Computed values

Formula & Space group & System & Theory & Remark & Result \\
\hline
CdZn$_{4}$S$_{4}$Te & #160 & (0001) in-plane biaxial strain of -1% & PET-OMAD-S (machine-learned potential) & - & volume per atom 21.7 Å³ per atom \\
Mg$_{2}$AuAg & #225 & (111) in-plane biaxial strain of +3% & EAM (force field) & - & E$_{strain}$ 18.22 meV atom⁻¹; average in-plane normal stress (+ tensile, − compressive) 4.718 GPa \\
GaTaSe4 & P2/m & - & rev-vdW-DF2 & - & E$_{f}$ -0.56 eV/atom \\
Co$_{3}$ZnF$_{8}$ & #10 & +3% [010] uniaxial strain & DFT (PBE) & - & distance from fluorine to the furthest atom in its first coordination sphere 2.114 Å; average transverse strain -1.169 % \\
MnFeRh$_{2}$ & #123 & - & DFT (PBEsol) & - & net magnetization 0.00 μB/atom \\
SrBaNb$_{2}$O$_{6}$ & #123 & - & RPBE & doubtful: it includes the strain energy of another functional's geometry & E$_{f}$ -2.62 eV/atom \\
In$_{3}$GaTe$_{2}$Se$_{2}$ & #22 & - & DFT (PBE) & - & distance from tellurium to the furthest atom in its first coordination sphere 2.839 Å \\
HfPtS$_{2}$Te$_{2}$ & - & 2D form, uniaxial strain of +2% in the sheet plane, transverse to the shortest primitive vector & DFT (PBEsol) & - & DOS near E$_{F}$ (about ±0.2 eV) 0.260 states/eV per atom; E$_{strain}$ 1.511 meV atom⁻¹; uniaxial stress (tension positive) 0.755 N/m \\